When SrNb2O6 [C2/m] is calculated with DFT-r2SCAN, the max. phonon frequency is 893 cm-1, the highest longitudinal-optic mode frequency at the Brillouin zone centre is 893 cm-1, the average phonon wavenumber is 361 cm-1, the Debye temperature from the mean phonon frequency is 692 K, the width of the largest phonon bandgap is 0 cm-1 and the zero-point vibrational energy is 67.1 meV atom⁻¹.

We ran DFT-r2SCAN on Mg2CoCr3S8 [R-3m] and found that its max. phonon frequency is 423 cm-1, its highest longitudinal-optic mode frequency at the Brillouin zone centre is 414 cm-1, its average phonon wavenumber is 261 cm-1, its Debye temperature from the mean phonon frequency is 500 K, its width of the largest phonon bandgap is 0 cm-1 and its zero-point vibrational energy is 48.5 meV atom⁻¹.

We ran r2SCAN+rVV10 on BiSb3Se6 [P21/m] and found that its max. phonon frequency is 218 cm-1, its highest longitudinal-optic mode frequency at the Brillouin zone centre is 215 cm-1, its average phonon wavenumber is 110 cm-1, its Debye temperature from the mean phonon frequency is 210 K, its width of the largest phonon bandgap is 0 cm-1 and its zero-point vibrational energy is 20.4 meV atom⁻¹.

When Ba2GaF8 [P-1] is calculated with DFT-r2SCAN (remark: has imaginary modes; may be too low, without LO-TO splitting), the max. phonon frequency is 531 cm-1.

We ran r2SCAN+rVV10 on SbPoCl [P63mc] and found that its max. phonon frequency is 206 cm-1, its average phonon wavenumber is 95 cm-1, its Debye temperature from the mean phonon frequency is 183 K, its width of the largest phonon bandgap is 0 cm-1, its zero-point vibrational energy is 17.8 meV atom⁻¹ and its heat capacity per unit mass at constant volume and 298 K is 0.200 J/g·K.

When CdBr2 [R-3m] is calculated with r2SCAN+rVV10, the max. phonon frequency is 185 cm-1, the average phonon wavenumber is 104 cm-1, the Debye temperature from the mean phonon frequency is 199 K, the width of the largest phonon bandgap is 0 cm-1, the zero-point vibrational energy is 19.3 meV atom⁻¹ and the heat capacity per unit mass at constant volume and 298 K is 0.268 J/g·K.

We ran DFT-r2SCAN on ThTi2O6 [C2/m] and found that its max. phonon frequency is 815 cm-1, its highest longitudinal-optic mode frequency at the Brillouin zone centre is 815 cm-1, its average phonon wavenumber is 360 cm-1, its Debye temperature from the mean phonon frequency is 691 K, its width of the largest phonon bandgap is 0 cm-1 and its zero-point vibrational energy is 67.0 meV atom⁻¹.

When Ca2Si5N8 [Cc] is calculated with DFT-r2SCAN, the max. phonon frequency is 1135 cm-1, the highest longitudinal-optic mode frequency at the Brillouin zone centre is 1135 cm-1, the average phonon wavenumber is 541 cm-1, the Debye temperature from the mean phonon frequency is 1038 K, the width of the largest phonon bandgap is 7 cm-1 and the zero-point vibrational energy is 100.7 meV atom⁻¹.